Computed values

HfZrN2I2, sheet by LDA -> average in-plane Young's modulus Y2D 158.7 N/m
BSb, sheet by PBE -> average in-plane Young's modulus Y2D 87.75 N/m
ordered Cd0.5Zn0.5Br2, isolated sheet by MACE-MPA-0 (machine-learned potential) -> average in-plane Young's modulus Y2D 17.42 N/m
GeS, sheet by PBEsol -> average in-plane Young's modulus Y2D 68.31 N/m
CoBr2, sheet by PET-OMat-S (machine-learned potential) -> average in-plane Young's modulus Y2D 32.90 N/m
Sc2CdSe4, isolated sheet by PBEsol -> average in-plane Young's modulus Y2D 46.78 N/m
ordered Sn0.5Ge0.5S2, isolated sheet by PBE -> average in-plane Young's modulus Y2D 72.49 N/m
bismuth(III) sulfide (Bi2S3), isolated sheet by SevenNet-l3i5 (machine-learned potential) -> average in-plane Young's modulus Y2D 50.48 N/m
cadmium bromide (CdBr2), isolated sheet by PBEsol -> average in-plane Young's modulus Y2D 25.61 N/m
InGaS2, sheet by MACE-MPA-0+D3(BJ) (machine-learned potential) -> average in-plane Young's modulus Y2D 53.20 N/m
Ga6TeSe3S2, isolated sheet by r²SCAN -> average in-plane Young's modulus Y2D 77.36 N/m
ZrSSe, isolated sheet by PET-OMat-S+D3(BJ) (machine-learned potential) -> average in-plane Young's modulus Y2D 70.99 N/m
tin dioxide (SnO2), isolated sheet by PBE -> average in-plane Young's modulus Y2D 119.3 N/m
cadmium iodide (CdI2), isolated sheet by PBE -> average in-plane Young's modulus Y2D 20.30 N/m
WSeTe, isolated sheet by PET-OMAD-S (machine-learned potential) -> average in-plane Young's modulus Y2D 104.9 N/m
lead(II) chloride (PbCl2), isolated sheet by PBE -> average in-plane Young's modulus Y2D 16.24 N/m